We ran r²SCAN with HSE06's shift on amorphous In50Ga23Sn18Zn9 oxide (remark: a learned potential made the glass) and found that its refractive index at 633 nm is 2.083.

We ran r²SCAN with HSE06's shift on amorphous Si0.52La0.25Mg0.23O1.645 (remark: a learned potential made the glass) and found that its refractive index at 633 nm is 1.700.

We ran r²SCAN with HSE06's shift on amorphous Si52B37Mg11 oxide (remark: a learned potential made the glass) and found that its theoretical Tauc gap is 7.45 eV and its refractive index at 633 nm is 1.463.

We ran r²SCAN+rVV10 on amorphous Ge24Sb37Se39 (remark: a learned potential made the glass) and found that its density is 5.282 g/cm³, its Young's modulus is 29.6 GPa, its mean coordination is 2.93, its mean bond length is 2.625 Å and its formation energy is -0.0620 eV/atom.

We ran r²SCAN+rVV10 on amorphous Ge24S39Sb37 (remark: a learned potential made the glass) and found that its density is 4.507 g/cm³, its Young's modulus is 29.2 GPa, its mean coordination is 2.91, its mean bond length is 2.540 Å and its formation energy is -0.0857 eV/atom.

When amorphous In45Zn30Sn25 oxide is calculated with r²SCAN with HSE06's shift (remark: a learned potential made the glass), the refractive index at 633 nm is 2.107.

We ran r²SCAN with HSE06's shift on amorphous Si16Te62S22 (remark: a learned potential made the glass; this method failed a lab check: Tauc gap, between like materials) and found that its theoretical Tauc gap is 0.730 eV.

When amorphous La35Te65 oxide is calculated with r²SCAN with HSE06's shift (remark: a learned potential made the glass), the theoretical Tauc gap is 3.85 eV and the refractive index at 633 nm is 2.039.

When amorphous In54Sn32Ga14 oxide is calculated with r2SCAN (remark: a learned potential made the glass), the static dielectric constant is 15.1.

When amorphous B25Co37Ni33Ta5 is calculated with r2SCAN (remark: a learned potential made the glass), the density is 9.009 g/cm³, the mean coordination is 12.0, the mean bond length is 2.393 Å and the formation energy is -0.0668 eV/atom.

When amorphous As19Ge31Se22Te28 is calculated with r2SCAN (remark: a learned potential made the glass), the static dielectric constant is 16.8.

When amorphous SiAlOxNy (Si:Al = 92:8, O:N = 18:82) is calculated with r²SCAN with HSE06's shift (remark: a learned potential made the glass), the theoretical Tauc gap is 4.69 eV and the refractive index at 633 nm is 1.957.

We ran r²SCAN with HSE06's shift on amorphous Ta0.83Zr0.17O2.415 (remark: a learned potential made the glass) and found that its theoretical Tauc gap is 4.70 eV and its refractive index at 633 nm is 2.116.

We ran r²SCAN+D3 on amorphous As27Ge31Se42 (remark: a learned potential made the glass) and found that its theoretical gap without tail states is 1.43 eV.

When amorphous As18Ge14Sb6Se62 is calculated with HSE06 (remark: a learned potential made the glass), the theoretical gap without tail states is 2.23 eV.

When amorphous Al61Mg23Ca16 oxynitride with 47% N is calculated with r²SCAN+rVV10 (remark: a learned potential made the glass), the density is 2.976 g/cm³, the Young's modulus is 155 GPa, the mean coordination of the cations is 4.46, the mean bond length is 2.022 Å and the formation energy is -2.22 eV/atom.

We ran r²SCAN with HSE06's shift on amorphous As29Ge10Se49Si12 (remark: a learned potential made the glass) and found that its refractive index at 1550 nm is 2.680.

When amorphous Sn64In26Zn10 oxide is calculated with r²SCAN with HSE06's shift (remark: a learned potential made the glass), the refractive index at 633 nm is 2.103.

When amorphous S20Sb15Te65 is calculated with r²SCAN+rVV10 (remark: a learned potential made the glass), the density is 5.333 g/cm³, the Young's modulus is 19.0 GPa, the mean coordination is 2.39, the mean bond length is 2.734 Å and the formation energy is 0.0252 eV/atom.

When amorphous Nb0.62Ti0.2Si0.07Te0.11O2.31 is calculated with r²SCAN+rVV10 (remark: a learned potential made the glass), the density is 4.303 g/cm³, the Young's modulus is 75.1 GPa, the mean coordination of the cations is 5.29, the mean bond length is 1.933 Å and the formation energy is -2.75 eV/atom.

When amorphous Ge17S16Te67 is calculated with r²SCAN with HSE06's shift (remark: a learned potential made the glass; this method failed a lab check: Tauc gap, between like materials), the theoretical Tauc gap is 0.596 eV.

We ran r²SCAN+D3 on amorphous Ge21.5Ga14S52.2Se12.3 (remark: a learned potential made the glass) and found that its theoretical gap without tail states is 2.10 eV.

When amorphous Ni52B40P8 is calculated with r2SCAN (remark: a learned potential made the glass), the density is 6.817 g/cm³, the mean coordination is 10.3, the mean bond length is 2.256 Å and the formation energy is -0.133 eV/atom.

When amorphous AlSiOxNy (Al:Si = 55:45, O:N = 71:29) is calculated with r²SCAN+rVV10 (remark: a learned potential made the glass), the density is 2.912 g/cm³, the Young's modulus is 158 GPa, the mean coordination of the cations is 4.13, the mean bond length is 1.759 Å and the formation energy is -2.48 eV/atom.